1. rhombohedral Cs2SrS2O8 (space group No. 166): r2SCAN meta-GGA (remark: without LO-TO splitting) highest zone-center phonon 1163 cm-1
2. trigonal HfVSe2Te2 (space group No. 164): rVV10 (remark: without LO-TO splitting) highest zone-center phonon 236 cm-1
3. tetragonal Au3GeBi2 (space group No. 139): HSE12s (remark: without LO-TO splitting) highest zone-center phonon 193 cm-1
4. rhombohedral NaGeAs (space group No. 160): DFT (PBEsol) (remark: without LO-TO splitting) highest zone-center phonon 270 cm-1